Calculated properties

[RPBE] ZrNiAs (210) surface (Pnma): adsorption energy of H by RPBE = -0.64 eV
[RPBE] Pd₂ZnSi (P2₁): adsorption energy of H by RPBE = 0.00 eV, adsorption energy of CO by RPBE = -0.78 eV, adsorption energy of H less that of CO by RPBE = 0.78 eV
[RPBE] PdPt₃Pb₄ (101̄0) surface (P6₃/mmc): adsorption energy of H by RPBE = -0.37 eV, adsorption energy of S by RPBE = -0.43 eV, adsorption energy of H less that of S by RPBE = 0.06 eV
[RPBE] MnPt₄ (001) surface (C2/m): adsorption energy of H by RPBE = -0.24 eV
[RPBE] La₆GaTe₅ (011̄4) surface (P3̄m1): adsorption energy of H by RPBE = -0.57 eV
[RPBE] Mg₅RhPd₅Pb (001) surface (P4/mmm): adsorption energy of H by RPBE = 0.10 eV
[RPBE] HfSiAs (P4/nmm), (001) surface, slab: large: adsorption energy of H by RPBE = -0.22 eV, adsorption energy of OH by RPBE = 0.33 eV, adsorption energy of H less that of OH by RPBE = -0.55 eV
[RPBE] Pt₄Cu₂ZnAl (112) surface (P4/mmm), slab: large: adsorption energy of H by RPBE = -0.51 eV, adsorption energy of OH by RPBE = -0.07 eV, adsorption energy of H less that of OH by RPBE = -0.44 eV
[RPBE] Mn₈Sn₅ (001) surface (Pnma): adsorption energy of H by RPBE = -0.39 eV, adsorption energy of Cl by RPBE = -1.34 eV, adsorption energy of H less that of Cl by RPBE = 0.95 eV
[RPBE] YAuGe (P63mc), (11-20) surface: adsorption energy of H by RPBE = -0.20 eV, adsorption energy of CH3 by RPBE = 0.68 eV, adsorption energy of H less that of CH3 by RPBE = -0.88 eV
[RPBE] Fe₂₁Ge₄BAs₃ (0001) surface (P3̄m1), slab: large: adsorption energy of H by RPBE = -0.62 eV, adsorption energy of S by RPBE = -1.60 eV, adsorption energy of H less that of S by RPBE = 0.98 eV
[RPBE] Li6Mg5Ni14Cu4Bi16 (R-3m), (0001) surface (remark: relaxed again to a volume 9% larger than its try's): adsorption energy of H by RPBE = 0.12 eV
[RPBE] MgCuGaSn₃As₆ (001) surface (P2₁): adsorption energy of H by RPBE = 0.03 eV
[RPBE] A-type yttrium(III) oxide (0001) surface: adsorption energy of H by RPBE = 1.78 eV
[RPBE] Pt3B (P6322), (0001) surface: adsorption energy of H by RPBE = -0.38 eV
[RPBE] Pd₄Cu₅Zn (R3m): adsorption energy of H by RPBE = -0.26 eV
[RPBE] TiPt₆Zn (112) surface (P4/mmm): adsorption energy of H by RPBE = -0.55 eV, adsorption energy of OH by RPBE = -0.55 eV, adsorption energy of H less that of OH by RPBE = 0.00 eV
[RPBE] W₂Ge (001) surface (P4/nmm), slab: large: adsorption energy of H by RPBE = 0.09 eV, adsorption energy of Cl by RPBE = -0.46 eV, adsorption energy of H less that of Cl by RPBE = 0.55 eV
[RPBE] Mg₄Pd₅Sb₄ (100) surface (P4̄m2): adsorption energy of H by RPBE = -0.15 eV
[RPBE] ZrW₄Zn (001) surface (P4/nmm), slab: large: adsorption energy of H by RPBE = -0.14 eV, adsorption energy of N by RPBE = -0.40 eV, adsorption energy of H less that of N by RPBE = 0.25 eV
[RPBE] Ti9In3O2 (C2/m), (001) surface: adsorption energy of H by RPBE = -1.21 eV
[RPBE] ordered NiGe₀.₅Si₀.₅ (001) surface (Pmmn): adsorption energy of H by RPBE = 0.06 eV, adsorption energy of S by RPBE = -0.41 eV, adsorption energy of H less that of S by RPBE = 0.47 eV
[RPBE] Tc₃Sb₃As₄ (211) surface (Im3̄m): adsorption energy of H by RPBE = 0.02 eV
[RPBE] Co₃Ir₄Al (112) surface (P4/mmm): adsorption energy of H by RPBE = -0.43 eV, adsorption energy of OH by RPBE = 0.16 eV, adsorption energy of H less that of OH by RPBE = -0.59 eV